| formula | space group | theory | result |
|---|---|---|---|
| CeZnSiH | P3m1 | r2SCAN | calculated band gap E_g 0.00 eV |
| Rb3Zn2F8 | R-3m | r2SCAN | net spin moment 0.08 μ_B/atom |
| Y3RhIrPtZn3 | P-6 | r2SCAN | compression modulus 113 GPa |
| Ca3Au4Zn2 | C2/m | r2SCAN | worst-axis ρ_0λ 20.9 ×10⁻¹⁶ Ω m² |
| LaPdP | P-6m2 | r2SCAN | interband imaginary permittivity ε″ at 3 eV 12; interband imaginary permittivity ε″ at 5 eV 10 |
| MgZrZn11 | C2/m | r2SCAN | Zn–Zn nearest-neighbor distance 2.51 Å; nearest-neighbour bond length d(Mg–Zn) 2.59 Å; nearest-neighbour bond length d(Zr–Zn) 3.04 Å |
| Zr2Rh5AlB2 | P4/mbm | r2SCAN | interband imaginary permittivity ε″ at 0.5 eV 26; interband imaginary permittivity ε″ at 0.75 eV 28; interband imaginary permittivity ε″ at 1 eV 22; interband imaginary permittivity ε″ at 1.25 eV 22; interband imaginary permittivity ε″ at 1.5 eV 26; interband imaginary permittivity ε″ at 2 eV 21 |
| Hf2Pd2AlBi | I-42d | r2SCAN | cell volume per atom 20.9 Å³ per atom |
| Sc4RhGa2Al | R-3m | r2SCAN | electronic DOS at the Fermi energy 0.40 per eV per atom |
| BaYb2Mo4O16 | C2/c | r2SCAN | μ_0M 0.075 T |
| LaPu2N4 | Cmc21 | r²SCAN shifted to the HSE06 gap | refractive index for 589 nm light polarised parallel to the a-axis 3.51; RI at 589 nm (along b) 2.95; n (E ∥ c, λ = 589 nm) 3.66 |
| K2Rh2NpSe6 | C2/m | r²SCAN+rVV10 | electron DOS mass m_de 3.8 mₑ; electron effective density of states (Nc) at room temperature 1.8e+20 cm⁻³; splitting between the lowest CB and the next like-spin CB 0.01 eV; hole effective mass 3.3 mₑ; density of states effective mass of holes 7.2 mₑ; VB effective density of states at room temperature 4.9e+20 cm⁻³ |
| BaSrMn2O5 | P4/mmm | r²SCAN+U | principal EFG component V_zz at the Ba site 6.88 ×10²¹ V/m²; asymmetry parameter of the electric field gradient at Ba 0.00; Ba quadrupolar coupling magnitude 39.3 MHz; highest Ba NQR frequency 19.6 MHz; principal EFG component V_zz at the Sr site -8.08 ×10²¹ V/m²; asymmetry parameter of the electric field gradient at Sr 0.00 |
| SrMnGe | P4/nmm | HSE06 | calculated band gap E_g 0.29 eV |
| ScMoC2 | R-3m | r2SCAN | Sc 3d orbital occupancy per atom 1.9; Mo 4d orbital occupancy per atom 4.8; C 2p orbital occupancy per atom 3.3; occupied C 2p band center relative to the Fermi level -3.54 eV |
| HfNb3Mn8 | Cm | r2SCAN | electronic DOS at the Fermi energy 0.77 per eV per atom |